Simulation summary

According to LAK ΔSCF on r²SCAN geometries, a Zn atom (neighbours O at 1.92, 1.98 and 2.14 Å; H at 1.64 Å; nearest metal Zn at 2.72 Å; 1.64 Å from the defect) at an O vacancy with one H 4.2 Å away (charge -1; as H on metal; the missing O was bonded to 2 In, 1 Ga and 1 Zn; the metals nearest to the vacant site are In at 1.6 Å, In at 2.0 Å, Zn at 2.2 Å, Ga at 3.3 Å and Ga at 3.4 Å) in amorphous InGaZnO4 (remark: not checked against measurements; a learned potential made the glass; metals trap two of the electrons, and in HSE06 such forms are almost never as stable as charge +1; without the cell's charged background, about 0.2 eV higher per unit of positive charge) has a XPS chemical shift ΔE$_{b}$ of the Zn 2p level relative to its mean in the defect-free film of 0.13 eV.

According to LAK ΔSCF on r²SCAN geometries, a Zn atom (neighbours O at 1.92, 1.98 and 2.01 Å; H at 1.75 Å; nearest metal Zn at 2.68 Å; 1.75 Å from the defect) at an O vacancy holding one H (charge -1; as H on metal; the missing O was bonded to 1 In and 3 Zn; nearest metals Zn at 2.0 Å, Zn at 2.2 Å, In at 2.2 Å, Zn at 2.4 Å and Zn at 3.2 Å) in a-InGaZnO (In:Ga:Zn = 2:1:3) (remark: not checked against measurements; a learned potential made the glass; it may ionize in a larger cell; metals trap two of the electrons, and in HSE06 such forms are almost never as stable as charge +1; without the cell's charged background, about 0.2 eV higher per unit of positive charge) has a XPS chemical shift ΔE$_{b}$ of the Zn 2p level relative to its mean in the defect-free film of -0.05 eV.

At the HSE06 ΔSCF on r²SCAN geometries level, As$_{\mathrm{Se}}$ in zinc monoselenide (ZnSe) (charge -1, atom: Zn with 1 As at 2.36 Å and 3 Se at 2.49 Å, 2.4 Å from the defect) (remark: such values missed their lab check, which had only other elements) shows a ΔBE(Zn 2p) vs. defect-free bulk of -0.83 eV.

At the HSE06 ΔSCF on r²SCAN geometries level, a Zn atom (neighbours O at 1.92, 2.05 and 2.12 Å; H at 1.63 Å; nearest metal Zn at 2.95 Å; 1.63 Å from the defect) at an O vacancy holding one H (charge +1; as H on metal; the missing O was bonded to 4 Zn; nearest metals Zn at 1.8 Å, Zn at 1.9 Å, Zn at 2.6 Å, Zn at 2.7 Å and Zn at 3.1 Å) in a-GaZnO (Ga:Zn = 1:5) (remark: not checked against measurements; a learned potential made the glass; without the cell's charged background, about 0.2 eV higher per unit of positive charge) shows a XPS chemical shift ΔE$_{b}$ of the Zn 2p level relative to its mean in the defect-free film of 0.81 eV.

At the HSE06 ΔSCF on r²SCAN geometries level, a Zn atom (neighbours O at 1.90, 1.99, 2.03 and 2.06 Å; nearest metal Zn at 2.68 Å; 2.35 Å from the defect) at interstitial H (charge +1; as a hydroxyl; nearest metals Zn at 2.3 Å, Zn at 2.4 Å, In at 2.5 Å, In at 2.7 Å and Zn at 2.9 Å) in a-InZnO (In:Zn = 1:5) (remark: not checked against measurements; a learned potential made the glass; without the cell's charged background, about 0.2 eV higher per unit of positive charge) shows a XPS chemical shift ΔE$_{b}$ of the Zn 2p level relative to its mean in the defect-free film of 0.27 eV.

According to LAK ΔSCF on r²SCAN geometries, the nearest metal to an H on metal at an O vacancy holding one H (charge +1) in a-InZnO (In:Zn = 1:2) (remark: not checked against measurements; a learned potential made the glass; without the cell's charged background, about 0.2 eV higher per unit of positive charge; some sites include a lasting rearrangement of the glass) has an avg. ΔBE(Zn 2p) (18 Zn sites, vs. mean Zn BE of the defect-free film) of 0.33 eV, a min. ΔBE(Zn 2p) (18 Zn sites, vs. mean Zn BE of the defect-free film) of -0.04 eV and a Zn 2p core-level binding energy shift relative to the Zn average in the defect-free film (maximum over 18 sites where the atom is Zn) of 0.67 eV.

According to r²SCAN ΔSCF, a Zn atom (with a share of the trapped electrons; neighbours O at 1.96, 2.01 and 2.13 Å; nearest metal Zn at 2.41 Å; 2.05 Å from the defect) at an O vacancy with one H 2.2 Å away (charge -1; as H on metal; the missing O was bonded to 1 Ga and 3 Zn; the metals nearest to the vacant site are Zn at 1.5 Å, Zn at 1.9 Å, Zn at 2.1 Å, Ga at 2.3 Å and Ga at 3.4 Å) in a-GaZnO (Ga:Zn = 1:1) (remark: not checked against measurements; a learned potential made the glass; the structure isn't a minimum in HSE06; metals trap two of the electrons; without the cell's charged background, about 0.2 eV higher per unit of positive charge) has a XPS chemical shift ΔE$_{b}$ of the Zn 2p level relative to its mean in the defect-free film of -0.16 eV.